formula  case  theory  remark  result
α-cristobalite SiO2(101) with 4.9 single silanols per nm²  reaction O-SiCl3* + H2O → O-SiCl2(OH)* + HCl (co-reactant's ligand exchange; following O-H* + SiCl4 → O-SiCl3* + HCl; the grafted Si is bonded to one O of the surface), 1.63 nm² cell  r2SCAN+rVV10  -  lower-bound estimate of the transition structure's imaginary frequency 183 cm^-1
Si(110) surface with each topmost Si atom bonded to one H atom  etch step (*Si)(*SiH)2Si(OH) + H2O(g) → (*SiH)2Si(OH)2 + *SiH (H2O breaking the Si-Si back bond), lateral cell size: 1.25 nm²  r2SCAN+rVV10  so low a frequency is only rough  TS imag. freq. (lower limit) 179 cm^-1
Ge(100)-(2×1), with one H on each dimer atom  etch step (*Ge)2(*GeH)GeF + HF(g) + HF(g) → (*Ge)2GeF2 + *GeH2 + HF(g) (HF breaking the Ge-Ge dimer bond, with a second HF as the proton's relay), 1.28 nm² cell  r2SCAN+rVV10  so low a frequency is only rough  TS imag. freq. (lower limit) 147 cm^-1
Si0.5Ge0.5(100)-(2×1), with one H on each dimer atom  etch step (*Ge)Ge(OH)3 + H2O(g) + H2O(g) → *GeH + Ge(OH)4(g) + H2O(g) (H2O breaking the last Ge-Ge back bond, with a second H2O as the proton's relay; once the site has reacted with 2 H2O), 1.22 nm² cell  r2SCAN+rVV10  one random arrangement of the alloy  lower-bound estimate of the imaginary harmonic frequency at the transition state 40 cm^-1
(0001)-oriented β-Si$_3$N$_4$ capped with Cl and NH at respective areal densities of 6.0 and 6.0 per nm²  etch step (*N)2(*NH)SiCl + H2O(g) → (*N)2(*NH)Si(OH) + HCl(g) (H2O replacing Cl), lateral cell size: 1.50 nm²  r2SCAN+rVV10  so low a frequency is only rough  TS imag. freq. (lower limit) 124 cm^-1